| Formula | Symmetry | Method | Remark | net magnetic moment μ [μB per atom] | experimental value |
|---|---|---|---|---|---|
| orthorhombic LaScMoO6 | P2_12_12, #18 | r²SCAN+rVV10 | - | 0.00 | - |
| tetragonal W2Cl7 | P4_2/mmc, #131 | r²SCAN+U+rVV10 | - | 0.00 | - |
| γ-manganese oxyhydroxide | P2_1/c, #14 | PBEsol | - | 0.00 | - |
| YMgPt2 | P63/mmc | r2SCAN | - | 0.00 | - |
| orthorhombic BaSrCo2O5 | Pmmm, #47 | r²SCANh | - | 0.00 | - |
| orthorhombic lithium selenide | Pnma, #62 | r2SCAN | - | 0.00 | - |
| orthorhombic FeNiAs2 | Pmn2_1, #31 | r2SCAN | - | 0.48 | - |
| cubic Ba3Zr2Os2O12 | Pn-3m, #224 | HSE06 | - | 0.00 | - |
| cubic ZnAl7 | Fm-3m, #225 | r2SCAN | - | 0.00 | - |
| MnFeNiAs | Cmcm | r2SCAN | the magnetic order is undecided | 0.00 | - |
| CsNaMgI4 | I222 | r2SCAN | - | 0.00 | - |
| tetragonal KCr2F6 | I-4m2, #119 | r²SCAN+U | - | 0.00 | - |
| Pb2Pd(SeO3)2Cl2 | P21/c | r2SCAN | - | 0.00 | - |
| Ta2NiRu | Fm-3m | r2SCAN | - | 0.00 | - |
| rhombohedral InAsO3 | R3m, #160 | r2SCAN | - | 0.00 | - |
| trigonal Co2BeGe2 | P-3m1, #164 | r2SCAN | - | 0.00 | - |
| tetragonal Ba2IrH5 | I4mm, #107 | r2SCAN | - | 0.00 | - |
| tetragonal SrCa4As2Te | I4/mcm, #140 | PBE | - | 0.00 | - |
| tetragonal KB(OH)4 | I4_1/a, #88 | r²SCAN+rVV10 | - | 0.00 | - |
| tetragonal Sc2IrIn8 | P4/mmm, #123 | r2SCAN | - | 0.00 | - |
| tetragonal BaNiF5 | P4/mmm, #123 | r²SCAN+U | - | 0.00 | - |
| cubic Cs2NaInI6 | Fm-3m, #225 | r²SCAN+rVV10 | - | 0.00 | - |
| rhombohedral Ag2MnTeO6 | R3, #146 | r²SCAN+U | - | 0.30 | - |
| cubic lanthanum oxybromide | P2_13, #198 | HSEsol | - | 0.00 | - |
| Na2NiAlF7 weberite | - | r²SCAN+U | - | 0.00 | saturation moment per atom 0.0136 μB (spontaneous moment, extrapolated to 0 K, magnetisation) |
| LiAuS | Fddd | r2SCAN | - | 0.00 | - |
| cubic IrSn2 | Fm-3m, #225 | PBE | - | 0.00 | - |
| hexagonal SmNi3Sn2 | P-62m, #189 | PBE | 4f moments left out | 0.00 | - |
| tetragonal NbCo2Pt | P4/mmm, #123 | r²SCAN+rVV10 | - | 0.23 | - |
| monoclinic rubidium disilicate | P2_1/c, #14 | r²SCAN+rVV10 | - | 0.00 | - |
| RbHg | P63/mmc | r2SCAN | - | 0.00 | - |
| monoclinic copper ferrite | Cm, #8 | r2SCAN | - | 0.14 | CuFe2O4 (spinel): saturation moment per atom 0.186 μB |